First-principles data

Task: estimate the DD-PBE0 on HSE06 geometries result for a pair made of lithium in an interstitial position and a carbon-on-oxygen substitution in beta-gallium oxide (charge 0, spin 1/2, on the O site with 4 Ga at a mean 2.01 Å, about C1 symmetry, nucleus: Ga with 5 O at 1.89 to 2.14 Å, 1 C at 2.00 Å and 1 Li at 2.27 Å, 2.0 Å from the atom with the most spin) (remark: this charge is never the stable one).
Answer: quadrupole coupling eQVzz/h of ⁶⁹Ga -52.5 MHz and net spin on the atom (in its Voronoi cell) -0.002 electrons

Task: estimate the hybrid DFT (HSE06) result for B on Ga's site next to Be on Ga's site in wurtzite GaN (P63mc) (charge 0, spin 1/2, about Cs symmetry, nucleus: Ga with 4 N at 1.94 to 1.98 Å, 4.02 Å from the atom with the most spin, mean of 2 alike).
Answer: quadrupole coupling eQVzz/h of ⁶⁹Ga -8.50 MHz, field-gradient asymmetry η 0.39, net spin on the atom (in its Voronoi cell) 0.004 electrons, net p spin on the atom (in its PAW sphere) 0.003 electrons and net d spin on the atom (in its PAW sphere) 0.001 electrons